Simulation summary

With PBE0-D3(BJ)//ωB97X-D3(BJ), we obtain for the gas-phase dissociation TaF5(NHMe2) → TaF4(NHMe2) + F (remark: not checked against measurements) a BDE(0 K) of 6.16 eV.

With PBE0-D3(BJ)//ωB97X-D3(BJ), we obtain for the dissociation of gaseous Ta(SH)2 into Ta(SH) and SH (remark: not checked against measurements; a ground state's spin is unsure) a BDE(0 K) of 3.99 eV.